Computed values

Calculations on NaLiAl₂Te₄ [I4̄] with r2SCAN+rVV10 shifted to the HSE06 gap yield a refractive index at 589 nm (across c) of 2.52 and a refractive index at 589 nm (along c) of 2.50.
Calculations on Ge₂SeI₂ [R3̄m] with r2SCAN+rVV10 yield a hole mass (in the ab plane) of 0.25 m_e and a hole mass (along c) of 0.73 m_e.
Calculations on KCu₂H₃Se₂O₁₀ [C2/m] with r2SCAN+U yield an other spins edge below the valence band top of 0.16 eV and an other spins edge above the conduction band bottom of 1.49 eV.
Calculations on VMoCr₁₄ [Cmmm] with r2SCAN yield a site moments (V) of -1.73 μB and a site moments (Mo) of -1.03 μB.
Calculations on MgAg₆Ga [P4/mmm] with r2SCAN yield an elastic constant (C11) of 141 GPa, an elastic constant (C12) of 51.4 GPa, an elastic constant (C13) of 87.4 GPa, an elastic constant (C33) of 112 GPa, an elastic constant (C44) of 47.1 GPa and an elastic constant (C66) of 11.1 GPa.
Calculations on Ba₂SrCu₂HgO₆ [P4/mmm] with r2SCAN yield a sizes of spin moments (with spin-orbit coupling, Cu) of 0.47 μB.
With r2SCAN, we obtain for Hf₂TiNi₂Pd₂P₄ [Pm] an electrons per atom (filled shells, Hf 5d) of 3.1, a band centre from the Fermi level (filled shells, Hf 5d) of -3.64 eV, an electrons per atom (filled shells, Ti 3d) of 2.9, a band centre from the Fermi level (filled shells, Ti 3d) of -2.43 eV, an electrons per atom (filled shells, Ni 3d) of 8.9 and a band centre from the Fermi level (filled shells, Ni 3d) of -2.68 eV.
With r2SCAN+U, we obtain for Na₂CePuBr₈ [P2/m] an energy of formation of -1.98 eV/atom.
With r2SCAN shifted to the HSE06 gap, we obtain for LaPaN₂Se [I4mm] a theoretical onset above band gap of 0.21 eV, an onset of direct absorption at 10 per μm of 3.06 eV, a direct absorption at 589 nm of 0.00 per μm and an efficiency of an ideal solar cell 0.5 μm thick by direct absorption of 8.9 %.
With r2SCAN, we obtain for SrScGa₄ [P6/mmm] a resistivity times mean free path along worst axis of 106 ×10⁻¹⁶ Ω m².
With r2SCAN+rVV10, we obtain for silver copper selenide (AgCuSe) [Cm] an energy of formation of -0.08 eV/atom.
With r2SCAN+rVV10, we obtain for K₃PaU₂S₆ [C2/m] an energy of formation of -1.77 eV/atom.